DFT results

[PET-OMat-S (machine-learned potential)] BeAl2SiN4 (I-42m): elastic constant C44 = 191.2 GPa, polycrystalline Poisson's ratio ν (Hill average) = 0.218, longitudinal wave speed cL in a polycrystal = 11.10 km/s, isotropic aggregate VS = 6.663 km/s, Debye temperature from elastic constants = 1033 K
[MACE-MPA-0 (machine-learned potential)] RePt3 (I4/mmm): elastic constant C44 = 170.0 GPa, polycrystalline Poisson's ratio ν (Hill average) = 0.320, longitudinal wave speed cL in a polycrystal = 4.870 km/s, isotropic aggregate VS = 2.504 km/s, Debye temperature from elastic constants = 337.3 K
[PET-OMat-S (machine-learned potential)] Ti4IrAu (P4/mmm): elastic constant C44 = 97.98 GPa, polycrystalline Poisson's ratio ν (Hill average) = 0.317, longitudinal wave speed cL in a polycrystal = 4.801 km/s, isotropic aggregate VS = 2.484 km/s, Debye temperature from elastic constants = 325.8 K
[PET-MAD-S 1.6 (machine-learned potential)] ScInGaN3 (P3m1): elastic constant C44 = 96.32 GPa, polycrystalline Poisson's ratio ν (Hill average) = 0.294, longitudinal wave speed cL in a polycrystal = 7.207 km/s, isotropic aggregate VS = 3.890 km/s, Debye temperature from elastic constants = 580.6 K
[SevenNet-0 (machine-learned potential)] MgY2HfO6 (R3): elastic constant C44 = 59.95 GPa, polycrystalline Poisson's ratio ν (Hill average) = 0.291, longitudinal wave speed cL in a polycrystal = 5.817 km/s, isotropic aggregate VS = 3.158 km/s, Debye temperature from elastic constants = 445.5 K
[PET-OMAD-S (machine-learned potential)] Hg5ZnSe2Te4 (P3m1): elastic constant C44 = 11.24 GPa, polycrystalline Poisson's ratio ν (Hill average) = 0.365, longitudinal wave speed cL in a polycrystal = 2.854 km/s, isotropic aggregate VS = 1.314 km/s, Debye temperature from elastic constants = 139.5 K
[PET-MAD-S 1.6 (machine-learned potential)] HfTi2Pt4Bi4 (I-42m): elastic constant C44 = 38.42 GPa, polycrystalline Poisson's ratio ν (Hill average) = 0.364, longitudinal wave speed cL in a polycrystal = 3.394 km/s, isotropic aggregate VS = 1.569 km/s, Debye temperature from elastic constants = 183.1 K
[HSE06 hybrid DFT] PbGe8Si3 (P3m1): elastic constant C44 = 41.54 GPa, polycrystalline Poisson's ratio ν (Hill average) = 0.214, longitudinal wave speed cL in a polycrystal = 5.146 km/s, isotropic aggregate VS = 3.103 km/s, Debye temperature from elastic constants = 357.1 K
[SevenNet-l3i5 (machine-learned potential)] RhCo5 (P4/mmm): elastic constant C44 = 144.3 GPa, polycrystalline Poisson's ratio ν (Hill average) = 0.352, longitudinal wave speed cL in a polycrystal = 5.806 km/s, isotropic aggregate VS = 2.775 km/s, Debye temperature from elastic constants = 412.4 K
[PET-MAD-S 1.6 (machine-learned potential)] BaZnGaSn2 (I-4m2): elastic constant C44 = 23.25 GPa, polycrystalline Poisson's ratio ν (Hill average) = 0.382, longitudinal wave speed cL in a polycrystal = 2.994 km/s, isotropic aggregate VS = 1.309 km/s, Debye temperature from elastic constants = 146.9 K
[HSE06 hybrid DFT] Sc2RuIr (P4/mmm): elastic constant C44 = 75.24 GPa, polycrystalline Poisson's ratio ν (Hill average) = 0.284, longitudinal wave speed cL in a polycrystal = 5.385 km/s, isotropic aggregate VS = 2.957 km/s, Debye temperature from elastic constants = 387.1 K
[PET-OMat-S (machine-learned potential)] CaYB4 (P6/mmm): elastic constant C44 = 100.2 GPa, polycrystalline Poisson's ratio ν (Hill average) = 0.154, longitudinal wave speed cL in a polycrystal = 8.278 km/s, isotropic aggregate VS = 5.294 km/s, Debye temperature from elastic constants = 752.2 K